{"compound": "ordered PbS₀.₇₅Se₀.₂₅", "space_group": "P2/c", "method": "PBEsol0", "computed band gap [eV]": 1.53}
{"compound": "ordered InSb₀.₈As₀.₂", "space_group": "R3m", "system": "-3% uniaxial strain along [0001]", "method": "GGA-PBEsol", "computed band gap [eV]": 0.00}